Calculated properties

formula	system	method	remark	core-level C 1s binding-energy shift (relative to C bonded to 2 H, N and C in gaseous Hf(NEt2)4, a mean over 8 such atoms) [eV]
amorphous SiO2 surface with F at an areal density of 4.1 atoms/nm²	C atom (bonded to 2 H, N and C; C-N 1.46 Å, C-C 1.52 Å; one of 7 alike) of intact adsorbed Hf(NEt2)4, θ = 0.69 nm⁻²	HSE06 ΔSCF on r2SCAN+rVV10 geometries	not checked against measurements; one small patch, and a learned potential made the glass; the surface is metastable, as it has a lower form	0.47